Q: What does PET-MAD-S 1.6 (machine-learned potential) give for niobium arsenide in I4_1md ([100]–[001] shear strain: +5.4%)?
A: The energy relative to the unstrained cell is 14.54 meV/atom and the shear stress is 5.052 GPa.